reaction Al(EtCp)Cl* → AlCl* + (EtCp)* on Al/Ir-terminated IrAl(110) by RPBE//rev-vdW-DF2 (remark: this method puts whole depositions too far uphill) => ΔE of reaction with adsorbates at infinite separation -0.08 eV
CHC* dissociation into CH* and C* on the Si-terminated IrSi(011) surface (lattice parameters b < a < c) by rev-vdW-DF2 (remark: not checked against measurements) => ΔE of reaction with adsorbates at infinite separation 1.54 eV
amorphous Si3N4 with 4.3 NH2 and 4.3 NH per nm², reaction N-H* + MoCl5 → N-MoCl4* + HCl at a full inhibitor layer of benzotriazole (bound by benzotriazole + NH2* → C6H4N3* + NH3; 3.4 per nm²), 1.16 nm² cell by optB88-vdW//r2SCAN+rVV10 (remark: not checked against measurements; its edge-sharing tetrahedra may be unusually reactive; one patch of a glass that a learned potential made; other bonds change too; the slab has a lower form) => overall energy change of reaction from isolated reactants to isolated products 0.61 eV
CHNH* → HCN* + H* step on ruthenium/silicon-terminated CsCl-type RuSi(110) by optB88-vdW//rev-vdW-DF2 (remark: not checked against measurements) => ΔE of reaction with adsorbates at infinite separation 0.55 eV
OH-terminated α-cristobalite SiO₂(101), 4.9 single SiOH/nm², reaction O-HfCl3* + OH → O-HfCl2(OH)* + Cl (ligand's substitution by a radical; following O-H* + HfCl4 → O-HfCl3* + HCl; the grafted Hf is bonded to one O and one OH of the surface), A = 1.63 nm² per surface cell by r2SCAN+rVV10 (remark: not checked against measurements) => reaction energy after desorption of the gaseous product, relative to the separated reactants -0.44 eV, pre-desorption reaction energy, from separated reactants to adsorbed products -0.82 eV, energy needed to release the adsorbed product into the gas phase 0.38 eV
*CF₃ → *CF₂ + *F over Rh(211) by RPBE//rev-vdW-DF2 (remark: not checked against measurements) => ΔE of reaction with adsorbates at infinite separation -0.73 eV
the reaction Mo(PF)F2* → MoF2* + PF* on Mo(110) by optB88-vdW//rev-vdW-DF2 (remark: this method puts whole depositions too far uphill) => ΔE of reaction with adsorbates at infinite separation -0.45 eV
cleavage of chlorine from surface-bound Ta(CH₃)Cl, with Ta(CH₃) and Cl both staying adsorbed, on TaSi₂(10-12) terminated by silicon by r2SCAN+rVV10//rev-vdW-DF2 (remark: this method puts whole depositions too far uphill) => ΔE of reaction with adsorbates at infinite separation 0.30 eV
Si(100)-(2×1) passivated with one Cl per dimer atom (two per dimer), etch step (*Si)2(*SiCl)SiCl → the surface without it + SiCl2(g) (SiCl2 leaving, with its neighbour's Cl), surface area of 1.18 nm² per cell by HSE06-D3(BJ)//r2SCAN+rVV10 (remark: r2SCAN+rVV10 missed its lab check on desorption; for the first to leave a perfect terrace; other bonds change too) => energy change of reaction through to fully separated products 5.78 eV, energy of the desorbed gaseous product relative to its adsorbed state 0.80 eV
reaction Ru(acac)2(CO)2* → Ru(acac)(CO)2* + acac* on Ru(0001), acac: acetylacetonate by r2SCAN+rVV10//rev-vdW-DF2 (remark: this method puts whole depositions too far uphill) => ΔE of reaction with adsorbates at infinite separation -1.67 eV
MoO₂(NH₃)(ad) → MoO(NH₃)(ad) + O(ad) on β-Mo₂N(001) (Mo/N-terminated) by RPBE//rev-vdW-DF2 (remark: this method puts whole depositions too far uphill) => ΔE of reaction with adsorbates at infinite separation 1.36 eV
bare (0001) surface of α-Al₂O₃, ligand transfer O* + Hhfac → O-H* + hfac*, which hands hfac to a top Al atom (originally bonded to 3 O), surface area of 1.37 nm² per cell by r2SCAN+rVV10 (remark: not checked against measurements) => reaction energy relative to the separated reactants -2.31 eV, reaction energy (from the separated reactants to the product, in the surface's lowest form found) -3.11 eV